Computed values

Ga2O3 with an amorphous structure, one Ar atom, lowest-energy interstitial site of one cell, centre 2.62 Å from the nearest pristine host atom, shortest contact with the host Ar···O 2.85 Å | PBE0-D3(BJ) on r²SCAN+rVV10 geometries (remark: not checked against measurements; a learned potential made the glass) | solution energy (from the free gas, negative if bound) 0.31 eV
Ge4S3Se (P-1), point defect Pd(i), alloy with ordered site occupancies | r²SCAN+rVV10 | distance from the Pd atom to its nearest neighbour, Ge (charge +2) 2.37 Å | distance from the Pd atom to its nearest neighbour, S (charge +1) 2.34 Å | distance from the Pd atom to its nearest neighbour, S (charge 0) 2.31 Å